With HSE06+BSE, we obtain for ordered Sc₀.₅Al₀.₅N (space group Pmc2₁, #26) a reflectance at 589 nm of 18.86 % and a refractive index at 589 nm of 2.536.

With PBEsol, we obtain for Co1 Ir1 Si1 (space group P4/nmm, #129) a reflectance at 589 nm of 48.05 %, a refractive index at 589 nm of 3.303, a refractive index at 193 nm of 2.059 and an extinction coefficient at 193 nm of 2.020.

Calculations on Ni1 Pt1 Si1 (space group P4/nmm, #129) with r2SCAN yield a reflectance at 589 nm of 50.76 %, a refractive index at 589 nm of 3.294, an extinction coefficient at 589 nm of 2.885, a refractive index at 193 nm of 1.884 and an extinction coefficient at 193 nm of 1.951.

Calculations on Ni1 Pd2 Ta1 (space group I4/mmm, #139) with r2SCAN yield a reflectance at 589 nm of 56.69 %, a refractive index at 589 nm of 4.961, an extinction coefficient at 589 nm of 3.208, a refractive index at 193 nm of 1.285 and an extinction coefficient at 193 nm of 2.385.